[LDA] monoclinic RhNb₂S₆ (C2/m), 2D form, thickness 1 layer (remark: doubtful): work function Φ = 6.16 eV
[PBEsol] Hf4S (P2/c), (001) surface, 11.4 Å film: work function Φ = 3.28 eV
[HSE06] tetragonal AlPt₂MgBa (100) (I4̄m2), 4.3-Å-thick slab: work function Φ = 2.60 eV
[PBEsol] SnPd₅Te₂, 2D form: work function Φ = 4.29 eV
[r2SCAN+SOC] BaZrP2 (R-3m), (11-20) surface, 9.8 Å film: work function Φ = 3.34 eV
[v2-sregTM] trigonal Ru₂BaO₆ (112̄0) (P3̄1m), 10.6-Å-thick slab: work function Φ = 4.96 eV
[GAM] orthorhombic Sn₅In₂ (100) (Immm), 6.7-Å-thick slab: work function Φ = 3.92 eV
[r²SCAN] rhombohedral Sc₂AsSb (112̄0) (R3̄m), 7.9-Å-thick slab: work function Φ = 4.23 eV